C14 NbMn2, isolated La impurity
functional: r2SCAN meta-GGA
remark: it replaces Nb
solution energy at the solubility limit: 1.86 eV
volume difference relative to the pure host: 16.6 Å³ per solute atom

tetragonal Be1 Cd4 S5 [I-4], substitutional fluorine impurity at the sulfur site, site 8g at 0.08 0.82 0.79
functional: r2SCAN with HSE06 band edges
remark: further charges may be stable
(1-/1+) transition level above the valence band: 1.93 eV
(1-/1+) transition level below the conduction band: 0.66 eV

Ti0.75Fe2.25AlC [Pm-3m], substitutionally disordered alloy
functional: r2SCAN meta-GGA
average Ti–C nearest-neighbor distance: 2.06 angstrom
average Fe–C nearest-neighbor distance: 1.93 angstrom

hexagonal Cu1 La3 S7 Sn1(0001) slab [P63], half a plane of S termination above S and, on the other side, half a plane of S termination above Cu
functional: r2SCAN meta-GGA
averaged surface energy E_surf: 0.67 J/m^2
average tensile surface stress (τ11 + τ22)/2: 0.6 N/m